First-principles data

[DFT-PBEsol] Ti2V2C3N (space group R-3m): density of states within about 0.4 eV of the Fermi level = 0.431 states/eV per atom
[DFT-PBEsol] C5NbSi3Ta (space group P3m1, #156), point defect Sb_Ta, 1 in 4: density of states within about 0.4 eV of the Fermi level = 0.334 states/eV per atom
[DFT-PBEsol] AsAu3Ba2Sn4 (space group P-4m2, #115), neutral point defect As_Sn (site 3 of 3), 30-atom cell: density of states within about 0.4 eV of the Fermi level = 0.382 states/eV per atom
[BLYP] Ni2Si2Zr (space group I4/mmm, #139), point defect Co_Ni, 1 in 10: density of states within about 0.4 eV of the Fermi level = 0.621 states/eV per atom, spin polarisation near the Fermi level = -1.75 %, net spin moment of the cell = 0.744 μB, largest spin moment on one atom = 0.391 μB
[optB86b-vdW] CaMg8 (space group I4/mmm): density of states within about 0.4 eV of the Fermi level = 0.491 states/eV per atom
[r²SCAN+D3(BJ)-ATM] Cu3Sn (space group I4/mmm), neutral Cu vacancy (site 1 of 2), 32-atom cell: density of states within about 0.4 eV of the Fermi level = 0.246 states/eV per atom
[DFT (r2SCAN)] OScY3 (space group R-3m, #166), point defect Cl_O, 1 in 7: density of states within about 0.4 eV of the Fermi level = 1.167 states/eV per atom
[DFT (r2SCAN)] CaLaSe2 (space group P4/mmm), K substituting for La, 25% K: density of states within about 0.4 eV of the Fermi level = 0.290 states/eV per atom
[DFT (r2SCAN)] L12 NbRu3, point defect Pd_Nb, 1 in 8: density of states within about 0.4 eV of the Fermi level = 1.054 states/eV per atom
[r²SCAN+SOC] Ba4PtPdBr2 (space group P2/m), neutral Pd vacancy, 32-atom cell: density of states within about 0.4 eV of the Fermi level = 0.556 states/eV per atom
[hybrid DFT (HSE06)] Ge3Pd3Ti2W (space group Amm2, #38), neutral point defect V_Ge (next to 6 Pd, 2 Ti and 1 W), 36-atom cell: density of states within about 0.4 eV of the Fermi level = 0.458 states/eV per atom
[TM] Ga3PdSc4 (space group P4/mmm, #123), neutral point defect Pd_Sc (8-fold site), 32-atom cell: density of states within about 0.4 eV of the Fermi level = 0.611 states/eV per atom
[DFT (LDA)] FeIr3 (space group P4/mmm): density of states within about 0.4 eV of the Fermi level = 1.153 states/eV per atom, largest spin moment on one atom = 1.574 μB
[hybrid DFT (HSE06)] AgAu4Ca2Ga3 (space group P-4m2, #115), neutral point defect V_Ga (8-fold site), 30-atom cell: density of states within about 0.4 eV of the Fermi level = 0.334 states/eV per atom
[hybrid DFT (HSE06)] TaW7 (space group P-4m2), Ti substituting for Ta, 1 in 4: density of states within about 0.4 eV of the Fermi level = 0.447 states/eV per atom
[DFT (r2SCAN)] Cd2Ge2Sr (space group I4/mmm, #139): density of states within about 0.4 eV of the Fermi level = 0.328 states/eV per atom